First-principles data

DFT-r2SCAN run on Ba2CeNbO6 (C2/m, No. 12) finished: volumetric mass density = 6.29 g/cm³, energy relative to the most stable decomposition products = -29 meV atom⁻¹, atomization energy per atom = 6.46 eV per atom, total density of states (TDOS) at EF = 0.34 per eV per atom
DFT-PBE run on Rh2FeGa (Fm-3m) finished: volumetric mass density = 10.02 g/cm³, energy relative to the most stable decomposition products = -52 meV atom⁻¹, atomization energy per atom = 5.16 eV per atom, total density of states (TDOS) at EF = 1.19 per eV per atom
r²SCAN+D4 run on PTeO4F (P-1, No. 2) finished: volumetric mass density = 4.21 g/cm³
DFT-PBE run on GeO2 (P-3m1, No. 164) finished: volumetric mass density = 4.24 g/cm³, energy relative to the most stable decomposition products = 104 meV atom⁻¹, atomization energy per atom = 4.81 eV per atom [measured: GeO2 (amorphous): density = 3.63 g/cm³ (290 K); GeO2 (rutile, P42/mnm): cohesive energy = 340.9 kcal/mol, or 4.928 eV per atom]
DFT-PBE run on Ag2Te2S5 (P2, No. 3), ISPIN = 1 finished: volumetric mass density = 3.76 g/cm³, atomization energy per atom = 2.75 eV per atom
DFT-r2SCAN run on BaGa2Ge2 (Cmcm, No. 63) finished: volumetric mass density = 5.80 g/cm³, atomization energy per atom = 3.56 eV per atom, total density of states (TDOS) at EF = 0.111 per eV per atom
DFT-PBE run on Zr3B4S (P-6m2, No. 187) finished: volumetric mass density = 6.02 g/cm³, energy relative to the most stable decomposition products = 23 meV atom⁻¹, atomization energy per atom = 6.99 eV per atom, total density of states (TDOS) at EF = 0.12 per eV per atom
DFT-r2SCAN run on RbInSe2 (I4/mcm, No. 140) finished: volumetric mass density = 4.81 g/cm³, energy relative to the most stable decomposition products = 18 meV atom⁻¹, atomization energy per atom = 3.16 eV per atom
DFT-r2SCAN run on Ba7O2(O2)5 (I4mm, No. 107) finished: volumetric mass density = 5.58 g/cm³, atomization energy per atom = 4.75 eV per atom
DFT-r2SCAN run on Cs2Al2Sb2O7 (P-3m1, No. 164) finished: volumetric mass density = 4.59 g/cm³, energy relative to the most stable decomposition products = 51 meV atom⁻¹, atomization energy per atom = 4.85 eV per atom
DFT-r2SCAN run on Y5Re2O12 (C2/m, No. 12) finished: volumetric mass density = 6.74 g/cm³, energy relative to the most stable decomposition products = -16 meV atom⁻¹, atomization energy per atom = 6.86 eV per atom
r²SCAN+rVV10 run on Mg3I2Cl4 (Cmce) finished: volumetric mass density = 3.18 g/cm³, energy relative to the most stable decomposition products = 21 meV atom⁻¹, atomization energy per atom = 3.38 eV per atom